DFT results

formula	case	functional	remark	log10 k_fwd (k_fwd in s⁻¹, adsorbed reactant) at 250 °C
amorphous HfO2 with 6.7 OH per nm²	reaction O-[C3H9Si]* + LaCp3 → O-La(C5H5)2* + [C3H9Si]C5H5 (LaCp3 = tris(cyclopentadienyl)lanthanum) at a full inhibitor layer of (dimethylamino)trimethylsilane (bound by SiMe3(NMe2) + H* → SiC3H9* + C2H7N; 2.5 per nm²), less one molecule per cell,, 1.19 nm² cell, gas at 10 Pa	transition-state theory on optB88-vdW//r2SCAN+rVV10	not checked against measurements; a spectator ligand has slipped on or left its metal; one patch of a glass that a learned potential made; with estimated vibrations	-10.8